| Formula | Case | Theory | Remark | Core-level Hf 4f7/2 binding energy (from the vacuum level of the adsorbate-free surface, calibrated to one measured line) [eV] |
|---|---|---|---|---|
| fluorinated monoclinic HfO2(-111), with 18.3 F per nm² | Hf atom (bonded to 4 N, and to 2 F of the surface) of intact adsorbed Hf(NMe2)4, coverage 0.76 per nm² | PBEsol ΔSCF on r²SCAN+rVV10 geometries | its lab check passed, but had no case like this; the surface is metastable, as it has a lower form; its calibration, in a metal, may not carry over; a bond of the surface opens; less sure for a transition metal in a compound | 22.69 |